crystal, symmetry, functional, result
Sr3Sn2, P43212, DFT (r2SCAN), stiffness coefficient c11 54.3 GPa; stiffness coefficient c12 19.6 GPa; stiffness coefficient c13 18.8 GPa; stiffness coefficient c33 66.5 GPa; stiffness coefficient c44 24.4 GPa; stiffness coefficient c66 9.4 GPa
ZrBaSeS₂, "P4/mmm, no. 123", r2SCAN+rVV10, theoretical energy gap 0.61 eV
ZnAgSrSi₂, "I-4m2, no. 119", DFT (r2SCAN), electric field gradient Vzz at Sr 1.84 ×10²¹ V/m²; asymmetry parameter η of the Sr EFG tensor 0.00; absolute value of the nuclear quadrupole coupling constant of strontium 13.6 MHz; maximum strontium nuclear quadrupole resonance (NQR) frequency 2.27 MHz; electric field gradient Vzz at Ag -4.55 ×10²¹ V/m²; asymmetry parameter η of the Ag EFG tensor 0.00
ZnNaSbS₃, "P2₁/m, no. 11", r2SCAN+rVV10, formation energy from the elements -0.77 eV atom⁻¹
C₈H₁₀ClNO₃, "P-1, no. 2", r2SCAN+rVV10, stiffness coefficient c24 -17.9 GPa; stiffness coefficient c25 -2.9 GPa; stiffness coefficient c26 10.6 GPa; stiffness coefficient c34 -21.6 GPa; stiffness coefficient c35 -0.4 GPa; stiffness coefficient c36 6.0 GPa
Zr₂Mg, "I4/mmm, no. 139", DFT (r2SCAN), wavelength of the reflectance dip 520 nm; minimum reflectance of the dip 56 %
Fe₆Y₂Ge₃, "P-62m, no. 189", DFT (r2SCAN), electronic density of states at the Fermi level N(EF) 0.55 per eV per atom
Nb₂GaF₁₁, "Ibam, no. 72", DFT (r2SCAN), theoretical energy gap 3.07 eV
TiSeS, "R3m, no. 160", r2SCAN+rVV10, compression modulus 36 GPa
ZrIrPdAl, F-43m, DFT (r2SCAN), volume-normalised absorption cross-section of a small spherical particle in water over 400–700 nm 14 μm²/μm³; volume-normalised absorption cross-section of a small spherical particle in water over 700–1350 nm 8.1 μm²/μm³
SrAg2PdCl6, P1, r2SCAN+rVV10, formation energy from the elements -1.30 eV atom⁻¹
InAu₃Mg, "Cm, no. 8", DFT (r2SCAN), stiffness coefficient c44 44.9 GPa; stiffness coefficient c55 26.6 GPa; stiffness coefficient c66 34.8 GPa; stiffness coefficient c15 -11.8 GPa; stiffness coefficient c25 -4.3 GPa; stiffness coefficient c35 -16.2 GPa
C₁₂H₁₁IN₂O, "P-1, no. 2", r2SCAN+rVV10, C 2p PDOS per atom integrated over occupied states 2.7; C 2p-band center vs. VBM (occupied states) -4.89 eV; H 1s PDOS per atom integrated over occupied states 0.7; H 1s-band center vs. VBM (occupied states) -5.39 eV; O 2p PDOS per atom integrated over occupied states 4.7; O 2p-band center vs. VBM (occupied states) -2.80 eV
Al₂Pd₃Zr₃, "P6₃/mcm, no. 193", DFT (r2SCAN), volume-normalised absorption cross-section of a small spherical particle in water over 400–700 nm 15 μm²/μm³; volume-normalised absorption cross-section of a small spherical particle in water over 700–1350 nm 4.5 μm²/μm³
Ga₃KFr₂F₁₂, "R-3m, no. 166", DFT (r2SCAN), F 2p PDOS per atom integrated over occupied states 5.7; F 2p-band center vs. VBM (occupied states) -1.33 eV
Ba₆AsP₂O, "P2₁/c, no. 14", r2SCAN+rVV10, formation energy from the elements -1.44 eV atom⁻¹